Simulation summary

When a Cu atom occupying a Mg lattice site (Cu_Mg) in cubic MgZn3Se4 (P-43m, No. 215) (ordered phase of the alloy) is calculated with HSE06 (remark: less sure for a partly filled d or f shell; a charge may not be stable; the host's gap may be too narrow; this method missed its lab check), the (0/+1) defect level above the top of the valence band is 0.05 eV and the (0/+1) defect level below the bottom of the conduction band is 2.59 eV.
We ran HSE06 on the complex formed by a Nb atom occupying a Hf lattice site and a Ca atom occupying a Hf lattice site (Nb_Hf–Ca_Hf) in monoclinic hafnium oxide (P21/c, No. 14) (most favourable atomic arrangement for each defect charge) (remark: not checked against measurements) and found that its (-2/-1) defect level above the top of the valence band is 4.28 eV, its pressure coefficient of the energy separation from the VBM up to the (-1/-2) level is 18 meV/GPa and its pressure coefficient of the depth of the (-1/-2) charge transition level below the conduction band edge is -17 meV/GPa.
We ran r2SCAN with HSE06 band edges on interstitial Pt in FeSi-type RuSi (P213) (remark: an unsure finite-size correction; a lower state may be missing; spin-orbit coupling matters here, and is left out; less sure for a partly filled d or f shell; a charge may not be stable; this method missed its lab check) and found that its (0/+1) defect level above the top of the valence band is 0.33 eV, its (0/+1) defect level below the bottom of the conduction band is 0.41 eV, its (-1/0) defect level above the top of the valence band is 0.47 eV, its (-1/0) defect level below the bottom of the conduction band is 0.28 eV, its (-2/-1) defect level above the top of the valence band is 0.56 eV and its (-2/-1) defect level below the bottom of the conduction band is 0.18 eV.
We ran HISS on the complex formed by a missing N atom and a C atom occupying a Si lattice site (v_N–C_Si) in beta-silicon nitride (N site with 3 Si ligands, mean bond length 1.74 Å, net spin moment 1 μB when the charge is -2 and 0 μB when it is -3, metastable geometry at charge -2) (remark: it has rearranged away from the named sites; the same atoms are lower as another defect; this method missed its lab check) and found that its (-3/-2) defect level above the top of the valence band is 4.35 eV and its (-3/-2) defect level below the bottom of the conduction band is 2.27 eV.
When Ge on Si's site next to a vacancy of O in α-quartz SiO2 (P3221) (net spin 1 μB at charge +1 and 0 μB at charge 0, in a metastable form at charge 0) is calculated with r2SCAN (remark: one charge is never the lowest (negative U); this method missed its lab check), the (0/+1) defect level above the top of the valence band is 2.55 eV and the (0/+1) defect level below the bottom of the conduction band is 4.06 eV.
When a vanadium atom occupying an Al lattice site in aluminum nitride (net magnetization 0 μB (q = +2), 1 μB (q = +1)) is calculated with HSE06, the (+1/+2) defect level above the top of the valence band is 1.34 eV and the (+1/+2) defect level below the bottom of the conduction band is 4.25 eV.
We ran DD-RSH-CAM on a Sc atom occupying a Li lattice site (Sc_Li) in rhombohedral lithium niobate (R3c, No. 161) (remark: less sure for a partly filled d or f shell) and found that its (+1/+2) defect level above the top of the valence band is 5.15 eV and its (+1/+2) defect level below the bottom of the conduction band is 1.04 eV.
When interstitial Mo in MgZnSe2 (P-4m2) (an ordered alloy) is calculated with HSE06 (remark: a lower state may be missing; less sure for a partly filled d or f shell; a charge may not be stable; the host's gap may be too narrow; this method missed its lab check), the (-1/0) defect level above the top of the valence band is 2.92 eV and the (-1/0) defect level below the bottom of the conduction band is 0.02 eV.
We ran DD-RSH-CAM + a hydrogenic model with r2SCAN's band mass on an Y atom occupying a Sn lattice site (Y_Sn) in alpha-tin monoxide (remark: an unsure finite-size correction; the host's gap may be too wide; this method missed its lab check) and found that its (0/+1) defect level above the top of the valence band is 0.55 eV.
When the complex formed by an O interstitial and a Hf atom occupying an Y lattice site (O_i–Hf_Y) in cubic yttrium oxide (Ia-3, No. 206) (most favourable atomic arrangement for each defect charge) is calculated with HSE06 (remark: not checked against measurements), the (-1/+1) defect level above the top of the valence band is 1.85 eV, the pressure coefficient of the energy separation from the VBM up to the (+1/-1) level is 1 meV/GPa and the pressure coefficient of the depth of the (+1/-1) charge transition level below the conduction band edge is 28 meV/GPa.
We ran r2SCAN on an extra Co atom in silicon-rich hydrogenated amorphous silicon nitride (SiN:H) with 13% H (mean over cells' lowest sites) (remark: not checked against measurements; the glass is a bond-switching model) and found that its (-1/+1) defect level above the top of the valence band is 1.02 eV.
We ran DD-RSH-CAM on interstitial Ag in InAlP2 (P-4m2) (remark: a lower state may be missing; less sure for a partly filled d or f shell; a charge may not be stable; this method missed its lab check) and found that its (-1/+1) defect level above the top of the valence band is 2.28 eV and its (-1/+1) defect level below the bottom of the conduction band is 0.10 eV.
When Ti on Ga's site next to a vacancy of O in β-Ga2O3 (C2/m) (on the Ga site with 6 O neighbours at a mean 2.00 Å and the O site with 3 Ga neighbours at a mean 1.87 Å, net spin 1 μB at charge +2 and 0 μB at charge +1, in a metastable form at charge +2) is calculated with r2SCAN (remark: one charge is never the lowest (negative U); the pair isn't bound at some charges; this method missed its lab check), the (+1/+2) defect level above the top of the valence band is 0.79 eV and the (+1/+2) defect level below the bottom of the conduction band is 2.23 eV.
We ran DD-r2SCAN on Mn on Ga's site next to S on N's site in wurtzite GaN (P63mc) (net spin 4 μB at charge +1 and 5 μB at charge 0, in a metastable form at charge +1) and found that its (0/+1) defect level above the top of the valence band is 1.32 eV and its (0/+1) defect level below the bottom of the conduction band is 2.38 eV.
When a Ru atom occupying a Sn lattice site (Ru_Sn) in inverse spinel zinc orthostannate (P4122, No. 91) is calculated with r2SCAN with HSE06 band edges (remark: less sure for a partly filled d or f shell; a charge may not be stable; the host's gap may be too narrow), the (-1/0) defect level above the top of the valence band is 3.23 eV and the (-1/0) defect level below the bottom of the conduction band is 0.04 eV.
When an interstitial Ti solute atom in hydrogenated amorphous silicon carbonitride SiCN:H (21% H) (averaged over the lowest-energy site in each cell) is calculated with HSE06 on r2SCAN geometries (remark: not checked against measurements; the glass is a bond-switching model; the guest binds to a flaw of the glass in some cells; inside a band), the (+2/+4) defect level above the top of the valence band is -0.11 eV.
We ran DD-r2SCAN on the complex formed by an O atom occupying a F lattice site and an O atom occupying a F lattice site (O_F–O_F) in fluorite calcium fluoride (most favourable atomic arrangement for each defect charge) (remark: not checked against measurements) and found that its (0/+1) defect level above the top of the valence band is 6.64 eV, its pressure coefficient of the energy separation from the VBM up to the (+1/0) level is -30 meV/GPa and its pressure coefficient of the depth of the (+1/0) charge transition level below the conduction band edge is 101 meV/GPa.
When substitutional rhenium on the tin site in rutile stannic oxide (P4_2/mnm) (net spin 2 μB at charge +1 and 3 μB at charge 0) is calculated with r2SCAN (remark: one charge would lose its carrier to a band; this method missed its lab check), the (0/+1) defect level above the top of the valence band is 1.85 eV and the (0/+1) defect level below the bottom of the conduction band is -0.07 eV.
We ran DD-RSH-CAM + a hydrogenic model with r2SCAN's band mass on Mg on Bi's site in rhombohedral Bi2Se3 (R-3m) (remark: spin-orbit coupling matters here, and is left out; this method missed its lab check) and found that its (-1/0) defect level above the top of the valence band is 0.00 eV and its (-1/0) defect level below the bottom of the conduction band is 0.75 eV.
When an Ar interstitial (Ar_i) in alpha-quartz germanium dioxide (P3121, No. 152) is calculated with r2SCAN with HSE06 band edges (remark: the carriers may be the host's own; a lower state may be missing; the guest may have taken a host atom's site; the host's gap may be too narrow; the carriers probably lie mostly on the host's atoms), the (0/+2) defect level above the top of the valence band is 1.31 eV and the (0/+2) defect level below the bottom of the conduction band is 4.18 eV.
When an extra Sn atom in phosphosilicate glass with one P to eight Si (mean over cells' lowest sites) is calculated with DD-PBE0 on r2SCAN geometries (remark: not checked against measurements; the glass is a bond-switching model), the (+1/+2) defect level above the top of the valence band is 5.33 eV and the (0/+1) defect level above the top of the valence band is 5.36 eV.
We ran DD-RSH-CAM on a Nb atom occupying an Y lattice site (Nb_Y) in YAG (YAG) (Ia-3d, No. 230) (remark: less sure for a partly filled d or f shell; the carriers may be the host's own; a charge may not be stable; the host's gap may be too wide) and found that its (-1/0) defect level above the top of the valence band is 7.25 eV and its (-1/0) defect level below the bottom of the conduction band is 0.83 eV.
When Al on C's site in 4H-SiC (P63mc) (on the hexagonal site of C, net spin 2 μB at charge +1 and 1 μB at charge 0) is calculated with HISS (remark: the same atoms are lower as another defect; the spin is unsure; this method missed its lab check), the (0/+1) defect level above the top of the valence band is 1.59 eV and the (0/+1) defect level below the bottom of the conduction band is 2.09 eV.
We ran DD-r2SCAN on the complex formed by a missing As atom and antisite Ga on the As sublattice (v_As–Ga_As) in gallium arsenide (spin magnetic moments of 1 and 0 μB in charge states -2 and -3, respectively, metastable in charge state -2) (remark: one charge is never the lowest (negative U); the same atoms are lower as another defect) and found that its (-3/-2) defect level above the top of the valence band is 0.97 eV and its (-3/-2) defect level below the bottom of the conduction band is 0.38 eV.
We ran DD-RSH-CAM on a Pt atom occupying a Si lattice site (Pt_Si) in orthorhombic silicon carbodiimide nitride (Aea2, No. 41) (remark: spin-orbit coupling matters here, and is left out; less sure for a partly filled d or f shell; the carriers may be the host's own; a charge may not be stable) and found that its (-3/-2) defect level above the top of the valence band is 5.80 eV, its (-3/-2) defect level below the bottom of the conduction band is 1.66 eV, its (-4/-3) defect level above the top of the valence band is 6.59 eV and its (-4/-3) defect level below the bottom of the conduction band is 0.86 eV.
We ran DD-RSH-CAM on a Cu atom occupying a Mg lattice site (Cu_Mg) in cubic MgZn7Se8 (F-43m, No. 216) (ordered phase of the alloy) (remark: less sure for a partly filled d or f shell; this method missed its lab check) and found that its (-1/0) defect level above the top of the valence band is 1.90 eV and its (-1/0) defect level below the bottom of the conduction band is 1.30 eV.
We ran HSE06 on Fe on Zr's site in PbZrO3 (Pbam) (remark: less sure for a partly filled d or f shell; the host's gap is unsure; this method missed its lab check) and found that its (-2/-1) defect level above the top of the valence band is 2.49 eV and its (-2/-1) defect level below the bottom of the conduction band is 1.43 eV.
When Se on P's site in zinc-blende AlP (F-43m) is calculated with HSE06 + a hydrogenic model with r2SCAN's band mass (remark: this method missed its lab check), the (0/+1) defect level above the top of the valence band is 2.23 eV and the (0/+1) defect level below the bottom of the conduction band is 0.05 eV.
We ran HSE06 on Sb on Te's site in rhombohedral Bi2Te3 (R-3m) (on the 6c site with 3 Bi + 2 Te neighbours at a mean 3.36 Å) (remark: spin-orbit coupling matters here, and is left out; a charge may not be stable; this method missed its lab check) and found that its (-1/+1) defect level above the top of the valence band is 0.11 eV and its (-1/+1) defect level below the bottom of the conduction band is 0.75 eV.
We ran r2SCAN+rVV10 on r2SCAN geometries on an added Ni atom in a-Y2O3 (averaged over the lowest-energy site in each cell) (remark: not checked against measurements; a learned potential made the glass) and found that its (+2/+3) defect level above the top of the valence band is 0.40 eV, its (+1/+2) defect level above the top of the valence band is 1.75 eV and its (0/+1) defect level above the top of the valence band is 2.58 eV.
We ran DD-r2SCAN on a Se atom occupying an O lattice site (Se_O) in zinc oxide (most favourable atomic arrangement for each defect charge) (remark: not checked against measurements) and found that its (0/+1) defect level above the top of the valence band is 0.69 eV, its pressure coefficient of the energy separation from the VBM up to the (+1/0) level is -9 meV/GPa and its pressure coefficient of the depth of the (+1/0) charge transition level below the conduction band edge is 25 meV/GPa.
We ran r2SCAN+rVV10 on Hf on N's site in free-standing monolayer h-BN (remark: the same atoms are lower as another defect; such values missed their lab check) and found that its (0/+1) defect level above the top of the valence band is 0.89 eV, its (+1/0) charge transition level relative to the vacuum level is -5.15 eV, its (-1/0) defect level above the top of the valence band is 3.46 eV and its (0/-1) charge transition level relative to the vacuum level is -2.58 eV.